Compound & Space group & Theory & Remark & Result \\
\hline
Ga$_{2}$MgS$_{3}$Se & P1 & MS-PBEl & doubtful: the cell isn't fully relaxed & calculated E$_{g}$ 2.91 eV \\
Na$_{4}$Br$_{3}$F & Pm-3m & PET-MAD-S 1.6 (machine-learned potential) & - & elastic-constant Debye temperature T$_{D}$ 248.4 K \\
TlPt$_{2}$Hf$_{2}$Sb & I-42d & HSE06 hybrid DFT & - & calculated E$_{g}$ 1.09 eV \\
PbGa$_{2}$Br$_{6}$ & R3 & r2SCAN+D3(BJ) & - & average volume per atom 33.5 Å3/atom \\